Calculated properties

Nb6InSn (P-4m2), 2 + 2 superlattice / GGA-PBEsol (remark: doubtful: the average over energy may be far from the value at the Fermi level itself, and can even change the other way) / N(E) within ~0.4 eV of EF 1.225 states/eV per atom
BaCaMg4Sb4 (Cmme, orthorhombic), SL with (m, n) = (2, 2) / DFT-LDA (remark: doubtful: it includes the strain energy of another functional's geometry) / ΔEf -0.69 eV per atom
SnGeSTe (R3m) / r²SCAN / electron effective mass m* 0.23 m_e
NiRuAl3 (Cmmm, orthorhombic), SL with (m, n) = (1, 1) / BEEF-vdW / N(E) within ~0.4 eV of EF 0.467 states/eV per atom